Simulation summary

When KO3PdSm(100) (C2/m, #12) (film thickness 6.3 Å) is calculated with HSE12, the maximum site-projected spin moment is 4.920 Bohr magnetons. When Ni substituting for Cu (site 3 of 3) in Cu3Ga3Se2Te4 (C2) (16.7% Ni) is calculated with r2SCAN+rVV10, the net μ_spin per cell is 1 Bohr magnetons and the maximum site-projected spin moment is 0.876 Bohr magnetons. We ran DFT (PBEsol) on Br(Te) (4-fold site) in Pd3Te4 (C2/m, #12) (site fraction 1/16) and found that its average DOS within approximately ±0.4 eV of the Fermi level is 0.507 states/eV per atom. We ran PET-OMAD-S (machine-learned potential) on neutral V(W) (site 1 of 7) in Ta3W13 (Amm2, #38) (Ta-rich environment, 32 atoms per supercell) and found that its E_f is 3.48 eV.